First-principles data

Calculations on C₉H₁₆O [P3₁, #144] with r2SCAN+rVV10 yield a distance to the next valence band of 0.00 eV.
With r2SCAN+rVV10, we obtain for CsNaSb [I4/mmm, #139] a distance to the next valence band of 0.00 eV.
Calculations on RbPb2LaBr8 [P2/m] with r2SCAN+rVV10 yield a distance to the next valence band of 0.04 eV.
With r²SCAN, we obtain for K2Cd(CO3)2 [R-3m] a distance to the next valence band of 0.04 eV.
With r²SCAN, we obtain for Ba₂TeO₅ [C2/c, #15] a distance to the next valence band of 0.00 eV.
Calculations on Ba2Ga2O5 [Imma] with r²SCAN yield a distance to the next valence band of 0.00 eV.
Calculations on huntite-type neodymium aluminium borate with r²SCAN yield a distance to the next valence band of 0.14 eV.
With r²SCAN, we obtain for Rb₃HoEr₂O₆ [C2/m, #12] a distance to the next valence band of 0.00 eV.
With r²SCAN, we obtain for LaScO2Se [Cmcm] a distance to the next valence band of 0.00 eV.
With r2SCAN+rVV10, we obtain for C₁₃H₁₆BNO₂ [C2/c, #15] a distance to the next valence band of 0.00 eV.
With r²SCAN, we obtain for KTi₂V₃O₁₂ [R-3c, #167] a distance to the next valence band of 0.11 eV.
With r²SCAN, we obtain for CsCd(SCN)₃ [P2₁/c, #14] a distance to the next valence band of 0.00 eV.
With r²SCAN, we obtain for Sn₂IF₃ [C222₁, #20] a distance to the next valence band of 0.16 eV.
With r2SCAN+rVV10, we obtain for PtS₆Cl₂ [P-1, #2] a distance to the next valence band of 0.17 eV.
With r2SCAN+rVV10, we obtain for Ag₂SnTeS₂ [Cmc2₁, #36] a distance to the next valence band of 0.00 eV.
With r2SCAN+rVV10, we obtain for C₆H₄AgNO₂ [P2₁/c, #14] a distance to the next valence band of 0.00 eV.
Calculations on Tl2SrZrSe4 [P2/m] with r2SCAN+rVV10 yield a distance to the next valence band of 1.01 eV.
With r²SCAN, we obtain for magnesium bismuthate [P4₂/mnm, #136] a distance to the next valence band of 0.26 eV.
Calculations on YIn3Se6 [P21/m] with r2SCAN+rVV10 yield a distance to the next valence band of 0.23 eV.
With r²SCAN, we obtain for Mg₂GeSiN₄ [Pmn2₁, #31] a distance to the next valence band of 0.15 eV.
With r2SCAN+rVV10, we obtain for KNaBr₂ [R-3m, #166] a distance to the next valence band of 0.00 eV.
With r²SCAN, we obtain for BaSiF [R-3m, #166] a distance to the next valence band of 1.48 eV.
Calculations on CsLa₂CuTeS₃ [Cmcm, #63] with r2SCAN+rVV10 yield a distance to the next valence band of 0.00 eV.
With r2SCAN+rVV10, we obtain for Cs₂CdH₂Br₆ [C2/m, #12] a distance to the next valence band of 0.27 eV.
With r²SCAN, we obtain for CaWO4 [P2/c] a distance to the next valence band of 0.05 eV.
With r²SCAN, we obtain for Na4Bi3InS8 [R-3m] a distance to the next valence band of 0.00 eV.
With r²SCAN, we obtain for lithium aluminum diselenide [Pna2₁, #33] a distance to the next valence band of 0.02 eV.
Calculations on K2Mg2Be3F12 [P213] with r²SCAN yield a distance to the next valence band of 0.00 eV.
With r2SCAN+rVV10, we obtain for C18H20N4O6 [P-1] a distance to the next valence band of 0.00 eV.
With r²SCAN, we obtain for Ho2Au5F21 [P-1] a distance to the next valence band of 0.00 eV.
Calculations on CsNaIn₂I₄ [P2/m, #10] with r2SCAN+rVV10 yield a distance to the next valence band of 0.87 eV.
Calculations on Rb₃Bi₂ScS₆ [C2/m, #12] with r2SCAN+rVV10 yield a distance to the next valence band of 0.36 eV.